Within r2SCAN, the Sr–Sn complex (SrHf–SnHf) in monoclinic hafnium oxide [P2_1/c] (charge -2, atom: O with 1 Sn at 1.95 Å, 1 Hf at 2.03 Å and 1 Sr at 2.30 Å, 2.0 Å from the defect) is found to have a Bader charge of O (ground state) of -1.30 e and a change in the Bader charge of O (from the perfect crystal) of -0.01 e.
The Sr–Ga complex (SrZr–GaZr) in monoclinic zirconia (in the q = -3 charge state) was studied in r2SCAN, where its Bader charge of O (one atom 4.4 Å from the defect's centre) equals -1.36 e.
Within r2SCAN, Al on La's site next to Zr on La's site in hexagonal La2O3 [P-3m1] (charge -1) is found to have a Bader charge of O (one atom 1.3 Å from the defect's centre) of -1.51 e, a Bader charge of O (one atom 1.4 Å from the defect's centre) of -1.53 e, a Bader charge of O (mean over 2 atoms 2.7 Å from the defect's centre) of -1.38 e, a Bader charge of O (mean over 2 atoms 2.9 Å from the defect's centre) of -1.53 e, a Bader charge of La (mean over 2 atoms 3.3 Å from the defect's centre) of 2.00 e and a Bader charge of La (mean over 2 atoms 3.4 Å from the defect's centre) of 2.09 e.
An O atom (in ClOP; bonded to P; accepting 2 H bonds from O) of the adsorbed product of the step O-H* + O-POCl2* → (O)2POCl* + HCl (earlier: POCl3 binds at O-H and loses Cl as HCl) on a-SiO2 functionalized with OH at 4.1 groups/nm² (coverage 0.69 × 10¹⁴ cm⁻²) was studied in r²SCAN on r²SCAN+rVV10 geometries (remark: one small patch, and a learned potential made the glass; the surface is metastable, as it has a lower form; the product may have lower forms), where its Bader charge of O (ground state) equals -1.46 e, its Bader charge of O (with the core hole, counting its charge) equals -0.81 e and its adsorbate's gain of Bader electrons with the core hole (which overstates the charge transfer) equals 0.21.
The Zn–Ti complex (ZnIn–TiIn) in bixbyite indium oxide [Ia-3] (charge 0, on the In site with 6 O at 2.18 Å and the In site with 6 O at 2.13 to 2.23 Å, atom: O with 1 Ti at 1.86 Å and 2 In at 2.15 to 2.26 Å, 1.9 Å from the defect) was studied in r2SCAN, where its Bader charge of O (ground state) equals -1.22 e and its change in the Bader charge of O (from the perfect crystal) equals 0.07 e.
An O atom (bonded to N) of intact adsorbed NO on adsorbate-free Cu (100) facet (coverage 0.99 × 10¹⁴ cm⁻²) was studied in r²SCAN on r²SCAN+rVV10 geometries, where its Bader charge of O (ground state) equals -0.45 e, its Bader charge of O (with the core hole, counting its charge) equals -0.47 e and its adsorbate's gain of Bader electrons with the core hole (which overstates the charge transfer) equals 1.04.
A Pb-for-Mg substitution (PbMg) in B1 magnesium oxide (in the q = 0 charge state) was studied in r2SCAN, where its Bader charge of O (mean over 6 atoms 2.3 Å from the defect's centre) equals -1.59 e, its Bader charge of Mg (mean over 9 atoms 3.0 Å from the defect's centre) equals 1.67 e and its Bader charge of Mg (mean over 6 atoms 4.3 Å from the defect's centre) equals 1.66 e.
A surface O atom (bonded to H and 2 Al, and to Al of the adsorbate; 0.1 Å above the adsorbate-free surface's top heavy atom) beside the adsorbed product of the step O-H* + O-AlMe(OiPr)* → (O)2Al(OiPr)* + CH4 (earlier: AlMe2(OiPr) monomer binds at O-H and loses Me as CH4) on hydroxylated α-Al2O3(0001), with 15.3 bridging OH per nm² (coverage 0.73 per nm²) was studied in r²SCAN on r²SCAN+rVV10 geometries (remark: the product may have lower forms), where its Bader charge of O (ground state) equals -1.53 e and its Bader charge of O (with the core hole, counting its charge) equals -0.94 e.